r2SCAN+rVV10 run on C8H24AsGaSi2 [P-1] finished: electric field gradient (EFG) V_zz at gallium nuclei = -17.5 ×10²¹ V/m², gallium electric field gradient (EFG) asymmetry parameter = 0.74, absolute value of the nuclear quadrupole coupling constant of gallium = 72.4 MHz, frequency of the uppermost Ga NQR line = 39.3 MHz, electric field gradient (EFG) V_zz at arsenic nuclei = -6.80 ×10²¹ V/m², arsenic electric field gradient (EFG) asymmetry parameter = 0.72